First-principles data

At the DFT (PBEsol) level, Mo on Rh(111)-supported pseudomorphic bilayer Co (one adatom) (remark: it's partly embedded in the top layer; functionals disagree on its spin; the added element's arrangement is assumed) shows a d(ad–Co), shortest, most stable site of 2.21 Å, an adatom z coordinate at its ground-state site, with the clean surface's topmost atom at z = 0 of 0.83 Å, a Bader charge at the most stable site of 0.46 e and a magnitude of the Hirshfeld atomic spin population N↑ − N↓ of the adatom at the minimum-energy site of 0.78 μ_B.